DFT results

| Crystal | Symmetry | Case | Theory | Electron band mass [m_0] |
|---|---|---|---|---|
| MgPb4Se5 | C2/m | - | optPBE-vdW | 0.21 |
| ordered Na0.5Li0.5AuBr2 | P2/m | - | DFT (PBEsol) | 0.41 |
| TaGaOCl4 | C2 | nanosheet, 2 layers | r2SCAN+rVV10 | 0.77 |
| TeP2O6F2 | P-3 | - | N12-SX | 1.25 |